Simulation summary

[r2SCAN+rVV10] Si(100)-(2×1):Cl with one Cl on each dimer atom, etch step (*Si)2(*SiCl)GeCl + HCl(g) → (*Si)2GeCl2 + *SiHCl (HCl breaking the Ge-Si dimer bond; Ge in place of the reacting Si atom), 1.18 nm² surface cell: product-state length of the new Ge-Cl bond = 2.17 Å, product-state length of the new Si-H bond = 1.49 Å
[r2SCAN+rVV10] Si0.5Ge0.5(100)-(2×1), with one Cl on each dimer atom, etch step (*Si)2GeCl2 + Cl(g) → (*Si)GeCl3 + *Si• (Cl• breaking the Ge-Si back bond, from the Ge side; once the site has reacted with 1 Cl2), at a site where one Ge atom starts bonded to Cl at 2.14, Cl at 2.24, Si at 2.37, Si at 2.46 Å, 1.22 nm² cell (remark: includes the strain of a crowded layer; one random arrangement of the alloy; the path was followed in a higher electronic state): product-state length of the new Ge-Cl bond = 2.16 Å
[r2SCAN+rVV10] Ge(110) surface with each topmost Ge atom bonded to one H atom, etch step (*Ge)(*GeH)2GeH + HCl(g) → (*Ge)(*GeH)2GeCl + H2(g) (HCl replacing H), 1.36 nm² surface cell: final-state length of the newly formed Ge–Cl bond = 2.21 Å